* K2TeF6 (P31c, No. 159): r2SCAN meta-GGA volume 16.4 Å³ per atom
* CsYMnCl6 (P312, No. 149): r2SCAN+U+rVV10 volume 33.3 Å³ per atom
* Mg4AuSn (R-3m, No. 166): r2SCAN meta-GGA volume 23.8 Å³ per atom
* Ce8CoS17 (C2/m, No. 12): r2SCAN meta-GGA volume 22.3 Å³ per atom
* Tl2Rh2SnO6 (C2/m, No. 12): r2SCAN meta-GGA volume 14.9 Å³ per atom
* C11H10N2O3S (P-1, No. 2): r2SCAN+rVV10 volume 9.3 Å³ per atom
* Y2S (P-3m1, No. 164): r2SCAN+rVV10 volume 25.8 Å³ per atom
* Ag3ZnGa7 (C2/m, No. 12): r2SCAN meta-GGA volume 18.4 Å³ per atom
* V3CoNi12 (P4/mmm): r2SCAN meta-GGA volume 10.9 Å³ per atom
* Fe2IrPt (P4/mmm): r2SCAN meta-GGA volume 13.6 Å³ per atom
* CuSc6Se5 (C2/m, No. 12): r2SCAN meta-GGA volume 20.3 Å³ per atom
* Zr2Mn3Ga (R-3m, No. 166): r2SCAN meta-GGA volume 16.8 Å³ per atom
* Cs2ReO2F4 (C2/m, No. 12): r2SCAN meta-GGA volume 18.9 Å³ per atom
* Hf3Ni2Cu4 (P-62m, No. 189): r2SCAN meta-GGA volume 14.6 Å³ per atom
* ZrTiCr2Fe2 (Cm): r2SCAN meta-GGA volume 14.3 Å³ per atom
* In3SnI5 (C2/c, No. 15): r2SCAN+rVV10 volume 37.4 Å³ per atom
* Fr2Cu2TiS4 (P4_2/mcm, No. 132): r2SCAN+rVV10 volume 24.9 Å³ per atom
* Y3IrGa3Sn2 (P-62m, No. 189): r2SCAN meta-GGA volume 21.8 Å³ per atom
* Mo2Ru5AlB2 (P4/mbm, No. 127): r2SCAN meta-GGA volume 12.3 Å³ per atom
* Li2EuSiS4 (I-42m, No. 121): r2SCAN meta-GGA volume 20.0 Å³ per atom
* YMg16Al12 (I-43m): r2SCAN meta-GGA volume 19.8 Å³ per atom
* CeAu4Zn2 (I4/mmm): r2SCAN meta-GGA volume 18.7 Å³ per atom
* Ba3Sc2(PO4)4 (P2_1/c, No. 14): r2SCAN meta-GGA volume 14.2 Å³ per atom
* Sr2Zn2Bi3 (Cmcm, No. 63): r2SCAN+rVV10 volume 29.3 Å³ per atom